Simulation summary

r2SCAN+rVV10 predicts that a free-standing (111) film of 8 cation layers cut from polar orthorhombic (Pca21) ZrO2 (polar axis c, with 4 H2O taken up on each face and 1 × (H⁺ taken off on the positive face and H⁺ added on the negative face) per 46 Å² cell) (remark: not checked against measurements) has a surface stress along the cell's 7.17 Å edge (positive if tensile) of 1.17 N/m, a surface stress perpendicular to the cell's 7.17 Å edge (positive if tensile) of 0.74 N/m and a magnitude of the shear surface stress along the cell's 7.17 Å edge of 0.01 N/m.